DFT results

formula & space group & case & theory & result \\
\hline
calcite calcium carbonate & R-3c & - & derived from the study of a defect (r2SCAN, against HSE06's band edges), and from the study of self-trapping (r2SCAN, with the carrier's self-interaction removed) & energy change on substituting a proton for a hole -0.53 eV \\
Li-Y-Zn compound LiY3Zn4 & Im-3m & - & r2SCAN & D_calc 5.16 g cm⁻³; energy above the lowest-energy combination of other phases 53 meV atom⁻¹; cohesion energy 2.79 eV atom⁻¹; DOS at E_F 0.44 per eV per atom \\
HfTiSi3Se & Cmcm & (010)-oriented surface & r2SCAN & work function Φ 4.84 eV \\
barium zirconium niobium oxide (Ba2ZrNbO6) & P-6m2 & - & HSE06 & theoretical E_g 1.74 eV \\
Ta2Re2C2N & P6_3/mmc & rich: C & r2SCAN & γ (most stable face and termination, C-rich limit) 3.05 J m⁻²; Φ (lowest-energy face, lowest-energy termination, C-rich limit) 4.60 eV \\
Ti3BO & Pmn21 & no spin & r2SCAN & D_calc 4.93 g cm⁻³; cohesion energy 6.17 eV atom⁻¹; DOS at E_F 0.366 per eV per atom \\
CaGaAlSi & P-3m1 & - & r2SCAN & ΔE_f -0.43 eV atom⁻¹ \\
cesium monosilicide & I-42m & (101)-oriented surface & band alignment in G0W0 (on r2SCAN's bands) & IP (G0W0) 2.77 eV; EA (G0W0, most stable surface) 0.52 eV \\